First-principles data

MoRh2 in P63/mmc, no. 194 was studied in DFT-PBEsol, where its mean atomic volume equals 14.3 Å^3/atom.
Nb2Mo3 in R-3m was studied in DFT (LDA), where its DOS near E_F (about ±0.2 eV) equals 0.580 states/eV per atom.